Simulation summary

PBEsol on r2SCAN+rVV10 geometries predicts that a free-standing (001) film of 6 cation layers cut from rutile (P42/mnm) GeO2 (bare) (remark: not checked against measurements) has a specific surface energy (mean of both faces) of 2.08 J/m², an excess energy over the rutile-type (P42/mnm) bulk crystal of 840.1 meV per cation and a vacuum-level difference ΔE_vac between the two sides (absolute value) of 0.00 eV.
one-shot HSE06 on r2SCAN+rVV10 orbitals and geometries gives free-standing TiO2 in the rutile structure (P42/mnm, (110) slab, thickness = 3 cation layers) (clean slab) (remark: not checked against measurements) a specific surface energy (mean of both faces) of 0.83 J/m².